{"formula": "rhombohedral CuNi3MnGd", "sg": "R3m", "xc": "r2SCAN", "V/N [Å³/atom]": 14.0}
{"formula": "monoclinic Cd2Mg2Te3Se", "sg": "C2", "xc": "r2SCAN+rVV10", "aa component of the lattice thermal conductivity tensor at 300 K (BTE with r2SCAN force constants) [W/(m·K)]": 3.90, "κph(300 K) parallel to b from the Peierls–Boltzmann equation at the r²SCAN level [W/(m·K)]": 4.14, "κph ∥ c (300 K, BTE, r2SCAN) [W/(m·K)]": 3.86, "phonon mean free path at 50% cumulative lattice thermal conductivity at 300 K (BTE, r2SCAN) [nm]": 132.3, "average lattice thermal conductivity κL at 300 K without isotope scattering (Boltzmann transport equation, r2SCAN) [W/(m·K)]": 4.09, "proportion of heat-carrying phonon scattering due to four-phonon interactions in an r2SCAN BTE calculation at 300 K [%]": 19.1}
{"formula": "Sr2PbZrO6", "sg": "P21/c", "xc": "r2SCAN", "density [g cm⁻³]": 6.63, "energy relative to the most stable decomposition products [meV per atom]": 1, "atomisation energy per atom [eV/atom]": 5.66}
{"formula": "monoclinic Sn2Ti5Cu7Na14O28", "sg": "C2/m", "xc": "r2SCAN+U, with HSE06's ε∞", "ε(0)": 18.6}
{"formula": "LaCo2Ga", "sg": "Pmma", "xc": "r2SCAN", "density [g cm⁻³]": 7.40, "energy relative to the most stable decomposition products [meV per atom]": 55, "atomisation energy per atom [eV/atom]": 4.35, "N(EF) [per eV per atom]": 0.82}
{"formula": "orthorhombic AlK6As2", "sg": "Ibam", "case": "wavelength: 555, thickness: 200", "xc": "r2SCAN", "b*": 15, "C* (CIE L*C*h)": 15, "solar absorption efficiency of a flat surface [%]": 72, "visible light transmittance of a film 200 nm thick [%]": 2, "hyperbolic bandwidth [eV]": 0.41, "reflectance contrast between polarisations at 555 nm [points]": 16}
{"formula": "HfNbONS2", "sg": "P21", "xc": "r2SCAN+rVV10", "net magnetization [μB per atom]": 0.00}
{"formula": "tetragonal Be2Ir2Lu", "sg": "I4/mmm", "xc": "r2SCAN", "density [g cm⁻³]": 13.21, "energy relative to the most stable decomposition products [meV per atom]": 168, "atomisation energy per atom [eV/atom]": 5.84, "N(EF) [per eV per atom]": 0.34}
{"formula": "tetragonal Ti2O2Te", "sg": "P42/nmc", "xc": "r2SCAN+U with the gap of HSE06, with independent particles", "film extinction coefficient at 365 nm": 0.62, "real part of the film's complex refractive index at 365 nm": 2.53}
{"formula": "ZnPbP8", "sg": "P21/m", "case": "(10-1) surface", "xc": "r2SCAN", "surface energy [J/m²]": 0.30}
{"formula": "hexagonal Ga2La", "sg": "P6/mmm", "xc": "r2SCAN", "room-temperature resistivity [micro-ohm cm]": 53.5}
{"formula": "monoclinic Ni6Mg4Ge2AsO16", "sg": "C2/m", "xc": "r2SCAN", "remark": "the magnetic order is undecided", "net magnetization [μB per atom]": 0.00}
{"formula": "Li3SrTa4O12", "sg": "Im-3", "xc": "r2SCAN+rVV10", "V/N [Å³/atom]": 11.1}
{"formula": "rhombohedral thallium hexafluorophosphate", "sg": "R-3", "xc": "HSE06", "computed smallest direct band-gap energy Eg,dir [eV]": 7.35, "computed band gap with SOC [eV]": 6.98}
{"formula": "tolovkite (IrSbS)", "sg": "P213", "case": "wavelength: 355, thickness: 2000, diameter: 80, bias: 5, gap: HSE06, bands: semilocal", "xc": "AMSET (on r2SCAN's bands)", "photodiode electron mobility μn [cm2/V·s]": 32.5, "mobility μp of holes in the photodiode material [cm2/V·s]": 165.0}
{"formula": "monoclinic HfMgCu2O4", "sg": "P2/m", "xc": "r2SCAN+U", "net magnetization [μB per atom]": 0.00}
{"formula": "monoclinic BiSr8Sb3Se2", "sg": "C2", "case": "carriers: both", "xc": "HSE06 with spin-orbit coupling where it matters, averaged at 300 K", "average effective mass of holes with the HSE06 hybrid functional [mₑ]": 0.39}
{"formula": "cubic CuPd3Mg4", "sg": "Im-3m", "case": "(310) facet", "xc": "r2SCAN", "surface energy [J/m²]": 1.42}
{"formula": "Te5Se", "sg": "I4/mmm", "xc": "r2SCAN+rVV10", "V/N [Å³/atom]": 30.3}
{"formula": "orthorhombic ZrHf3O8", "sg": "Pnnn", "xc": "r2SCAN", "ε(0)": 93.8}
{"formula": "tetragonal Sn2HfO4", "sg": "P42/mbc", "xc": "HSE06", "computed bandgap [eV]": 2.56}
{"formula": "trigonal Al5Pt3Ge", "sg": "P3m1", "case": "(10-12) facet", "xc": "r2SCAN", "surface energy [J/m²]": 1.31}
{"formula": "tetragonal Al2Si13P2S2", "sg": "P-4m2", "xc": "HSE06+D3", "net magnetization [μB per atom]": 0.00}
{"formula": "orthorhombic AlGaMgO4", "sg": "Imma", "xc": "HSE06", "computed smallest direct band-gap energy Eg,dir [eV]": 5.30, "computed band gap with SOC [eV]": 5.29}
{"formula": "monoclinic Zn2CdO3", "sg": "Cc", "xc": "r2SCAN", "net magnetization [μB per atom]": 0.00}
{"formula": "Sc4As3Te", "sg": "Cmmm", "xc": "r2SCAN", "V/N [Å³/atom]": 21.7}
{"formula": "rhombohedral Au3PdNa2", "sg": "R-3m", "xc": "r2SCAN", "shear modulus [GPa]": 37, "elastic modulus (E) [GPa]": 97}
{"formula": "rhombohedral AlZnPSe", "sg": "R3m", "xc": "r2SCAN+rVV10", "V/N [Å³/atom]": 21.3}
{"formula": "Cd2SnSiP4", "sg": "I-4", "xc": "r2SCANh", "formation energy [eV/atom]": -0.24}
{"formula": "monoclinic Te5S", "sg": "C2", "case": "temperature: 300, bands: hse06, carriers: electrons, doping: 19", "xc": "AMSET without the carriers' screening of phonons (r2SCAN's bands fitted to HSE06's, with spin-orbit coupling)", "thermoelectric power from AMSET for 10¹⁹ electrons/cm³ at 300 K [uV/K]": -174, "n-type PF_max at 300 K calculated with AMSET [μW/(cm K²)]": 15.3, "maximum n-type power factor along the best axis at 300 K (AMSET) [μW/(cm K²)]": 17.7, "thermoelectric power factor (PF) anisotropy ratio, best/worst axis, with electron doping optimised for the best axis (AMSET, T = 300 K)": 1.5, "zT_max (n-type, 300 K, assumed κ_lat)": 0.33}
{"formula": "hexagonal Mg3LaSb3", "sg": "P63/mmc", "xc": "HSEsol", "net magnetization [μB per atom]": 0.00}
{"formula": "cubic Ga2HgO4", "sg": "Fd-3m", "xc": "r2SCAN", "formation energy [eV/atom]": -1.56}